Computed values

Task: estimate the WC result for a (1 0 0) slab of Pb4S3Se [Pmmn] (8.4 Å film).
Answer: electron affinity 3.2 eV

Q: What does SOGGA give for Ga4Mn2Sc [I4/mmm] (remark: doubtful: it includes the strain energy of another functional's geometry)?
A: The formation energy is -0.3 eV/atom.

Task: estimate the LDA result for a 2D form of germanium diarsenide [Pbam] (2 layers).
Answer: hole mass (harmonic mean over directions) 1.108 m_e

Task: estimate the PET-OMat-S (machine-learned potential) result for Au4InSb3 [Cm].
Answer: elastic Debye temperature 148.9 K